First-principles data

melt-quenched amorphous 71.5SiO<sub>2</sub>·21.2Al<sub>2</sub>O<sub>3</sub>·7.3TiO<sub>2</sub> by DFT-r2SCAN (remark: a learned potential made the glass) → formation energy -2.974 eV/atom
melt-quenched amorphous Si<sub>0.64</sub>Y<sub>0.28</sub>Ti<sub>0.08</sub>O<sub>1.423</sub>N<sub>0.291</sub> by DFT-r2SCAN (remark: a learned potential made the glass) → formation energy -2.823 eV/atom
melt-quenched amorphous Ge<sub>37</sub>Te<sub>63</sub> by r²SCAN+D3 (remark: a learned potential made the glass) → formation energy 0.0495 eV/atom
amorphous As24Te76 by r²SCAN+D3 (remark: a learned potential made the glass) → formation energy 0.121 eV/atom
melt-quenched amorphous Ge<sub>11.5</sub>As<sub>24</sub>Sb<sub>10</sub>Se<sub>54.5</sub> by r²SCAN+D3 (remark: a learned potential made the glass) → formation energy -0.0991 eV/atom
melt-quenched amorphous Ge<sub>32</sub>Se<sub>68</sub> by r²SCAN+D3 (remark: a learned potential made the glass) → formation energy -0.175 eV/atom
melt-quenched amorphous As<sub>24</sub>Se<sub>12.9</sub>S<sub>63.1</sub> by r²SCAN+D3 (remark: a learned potential made the glass) → formation energy 0.000233 eV/atom
melt-quenched amorphous Ge<sub>14</sub>As<sub>18</sub>Sb<sub>6</sub>Se<sub>62</sub> by r²SCAN+D3 (remark: a learned potential made the glass) → formation energy -0.125 eV/atom
melt-quenched amorphous Mg<sub>0.54</sub>Si<sub>0.37</sub>Ta<sub>0.09</sub>O<sub>0.752</sub>N<sub>0.502</sub> by DFT-r2SCAN (remark: a learned potential made the glass) → formation energy -2.129 eV/atom
amorphous Si44Y28Al20Ti8 oxynitride with 17% N by DFT-r2SCAN (remark: a learned potential made the glass) → formation energy -2.878 eV/atom
melt-quenched amorphous As<sub>20</sub>Se<sub>48</sub>S<sub>32</sub> by r²SCAN+D3 (remark: a learned potential made the glass) → formation energy 0.0333 eV/atom
amorphous As24Sb10Se66 by r²SCAN+D3 (remark: a learned potential made the glass) → formation energy -0.0501 eV/atom
melt-quenched amorphous 85.1SiO<sub>2</sub>·14.9Y<sub>2</sub>O<sub>3</sub> by DFT-r2SCAN (remark: a learned potential made the glass) → formation energy -3.118 eV/atom
melt-quenched amorphous Ge<sub>31</sub>Si<sub>20</sub>Te<sub>16.2</sub>Se<sub>32.8</sub> by r²SCAN+D3 (remark: a learned potential made the glass) → formation energy -0.0796 eV/atom
melt-quenched amorphous Ge<sub>31</sub>Sb<sub>17</sub>Te<sub>45.2</sub>S<sub>6.8</sub> by r²SCAN+D3 (remark: a learned potential made the glass) → formation energy 0.0116 eV/atom
amorphous Si64Al36 oxynitride with 37% N by DFT-r2SCAN (remark: a learned potential made the glass) → formation energy -2.204 eV/atom
melt-quenched amorphous Ge<sub>24</sub>Sb<sub>12</sub>Se<sub>64</sub> by r²SCAN+D3 (remark: a learned potential made the glass) → formation energy -0.191 eV/atom
amorphous As27Sb12Ge6Te55 by r²SCAN+D3 (remark: a learned potential made the glass) → formation energy 0.0680 eV/atom
melt-quenched amorphous 52MgO·48SiO<sub>2</sub> by DFT-r2SCAN (remark: a learned potential made the glass) → formation energy -2.922 eV/atom
melt-quenched amorphous Si<sub>0.61</sub>Mg<sub>0.39</sub>O<sub>0.926</sub>N<sub>0.456</sub> by DFT-r2SCAN (remark: a learned potential made the glass) → formation energy -2.251 eV/atom
amorphous Si18S82 by r²SCAN+D3 (remark: a learned potential made the glass) → formation energy -0.312 eV/atom
melt-quenched amorphous Ge<sub>14</sub>Sb<sub>9</sub>Te<sub>16.2</sub>Se<sub>60.8</sub> by r²SCAN+D3 (remark: a learned potential made the glass) → formation energy -0.0929 eV/atom
amorphous Si79Ta21 oxide by DFT-r2SCAN (remark: a learned potential made the glass) → formation energy -2.925 eV/atom
amorphous As24Ge12Se64 by r²SCAN+D3 (remark: a learned potential made the glass) → formation energy -0.0856 eV/atom
amorphous As47Si11.5Se41.5 by r²SCAN+D3 (remark: a learned potential made the glass) → formation energy -0.0757 eV/atom
melt-quenched amorphous 60Al<sub>2</sub>O<sub>3</sub>·40SiO<sub>2</sub> by DFT-r2SCAN (remark: a learned potential made the glass) → formation energy -3.054 eV/atom
amorphous As19Te62.4S18.6 by r²SCAN+D3 (remark: a learned potential made the glass) → formation energy 0.0703 eV/atom
amorphous Al55Sr21Si15La9 oxide by DFT-r2SCAN (remark: a learned potential made the glass) → formation energy -3.219 eV/atom
melt-quenched amorphous 71.2SiO<sub>2</sub>·22.7La<sub>2</sub>O<sub>3</sub>·6.1TiO<sub>2</sub> by DFT-r2SCAN (remark: a learned potential made the glass) → formation energy -3.252 eV/atom
melt-quenched amorphous Si<sub>0.63</sub>Y<sub>0.25</sub>Ta<sub>0.12</sub>O<sub>1.2</sub>N<sub>0.49</sub> by DFT-r2SCAN (remark: a learned potential made the glass) → formation energy -2.522 eV/atom
melt-quenched amorphous 33.3Al<sub>2</sub>O<sub>3</sub>·48MgO·18.7SiO<sub>2</sub> by DFT-r2SCAN (remark: a learned potential made the glass) → formation energy -3.014 eV/atom
melt-quenched amorphous Si<sub>0.53</sub>Al<sub>0.29</sub>Y<sub>0.18</sub>O<sub>1.611</sub>N<sub>0.103</sub> by DFT-r2SCAN (remark: a learned potential made the glass) → formation energy -2.987 eV/atom